Computed values

r2SCAN predicts that Co12Cu3Pd [P-6m2] has a cell volume per atom of 11.2 Å3/atom.
HSE06 predicts that InIr2U2 [P4/mbm] has an electronic DOS in a window of about ±0.2 eV centered on the Fermi energy of 0.653 states/eV per atom, a spin polarization ratio near the Fermi energy of 28.56 % and a maximum site-projected spin moment of 1.859 μB.
WC predicts that a thin (001)-oriented layer of Cu2Y3Mg4 (about 8 Å thick (on the ordered crystal's own axes), with Lu for the outermost Y) has an electron work function of 2.59 eV.
SevenNet-l3i5+D3(BJ) (machine-learned potential) gives MoWS3Se [P2/m] a cell volume per atom of 17.9 Å3/atom.
r²SCAN+D4 predicts that a V_H× center in a sheet of H2Cd2O3 (28-atom cell) has a total spin magnetic moment of the cell of 1 μB and a maximum site-projected spin moment of 0.457 μB.
SevenNet-0 (machine-learned potential) gives a HgCdSe2(010) slab [Cm] (8.7 Å film) a γ_surf of 0.17 J/m^2.
r²SCANh predicts that a neutral Mo-on-V antisite in VMoF6 [R-3] (32-atom cell) has a theoretical widest DOS gap near the Fermi level E_F of 1.373 eV, a theoretical energy gap between occupied and unoccupied states of 1.373 eV, a total spin magnetic moment of the cell of 21 μB and a maximum site-projected spin moment of 2.007 μB.
r2SCAN predicts that a H_i× center in InHg2AgSe4 [I-42m] (32-atom cell, from the pure elements) has a defect formation energy of 1.14 eV.